{"formula": "C₁₀H₁₀N₈Ni", "sg": "P1̄, triclinic", "xc": "r²SCAN+rVV10", "distance to the next valence band of its spin [eV]": 0.02}
{"formula": "wolframite-type NiMoO4", "sg": "P2/c", "xc": "r²SCAN+U", "distance to the next valence band of its spin [eV]": 0.00}
{"formula": "VCrO₅", "sg": "Pnma, orthorhombic", "xc": "r²SCAN+U", "distance to the next valence band of its spin [eV]": 0.00}
{"formula": "TcNiI₆", "sg": "P3̄1m, trigonal", "xc": "r²SCAN+U+rVV10", "distance to the next valence band of its spin [eV]": 0.07}
{"formula": "Ag2FeBr4", "sg": "I-42m", "xc": "r²SCAN+U+rVV10", "distance to the next valence band of its spin [eV]": 0.39}
{"formula": "Np₂ScK₃Te₆", "sg": "C2/m, monoclinic", "xc": "r²SCAN+rVV10", "distance to the next valence band of its spin [eV]": 0.10}
{"formula": "BaAgMgCl6", "sg": "C2", "xc": "r²SCAN+rVV10", "distance to the next valence band of its spin [eV]": 0.12}
{"formula": "GdLi₃Sb₂", "sg": "P3̄m1, trigonal", "xc": "DFT-r2SCAN", "distance to the next valence band of its spin [eV]": 0.18}